Calculated properties

- WSe3 [P4/ncc], -1.5% biaxial strain in the (001) plane: r2SCAN+rVV10 electron effective mass m* 0.31 m0
- Ti4AgCu3 [Amm2], +1% biaxial strain in the (001) plane: PBE near-Fermi-level density of states (DOS, window half-width ≈ 0.2 eV) 0.632 states/eV per atom, strain energy 1.626 meV per atom, average of the two in-plane principal stresses (tension taken as positive) 1.639 GPa